First-principles data

r2SCAN+rVV10 predicts that a film of 3C-Ag(111) on cubic Ti2C(111), fit 2 has a work of separation of 3.24 J m-2, a d_min (film–substrate) of 2.61 Å and a contact potential of -0.301 eV.